Calculated properties

At the HSE06 without dispersion (on r2SCAN+D4's structures) level, cinnabar-type mercuric oxide (scheme: MBD-FI, parts: chains) shows a binding energy E_b between chains in HSE06 without van der Waals corrections of 96 meV/Å.